GaN(10-10) with one OH on each top Ga and one H on each top N, after adsorption of 4.1 HF per nm², periodic surface cell, 0.99 nm² in area / r2SCAN+rVV10 (remark: a rebuilt layer, which a real surface needn't reach) / q_O from Bader analysis before modification, averaged over surface O that will bond to 1 added H: -1.26 e / mean QTAIM (Bader) atomic charge of surface O in the modified surface, 1 added H attached: -1.23 e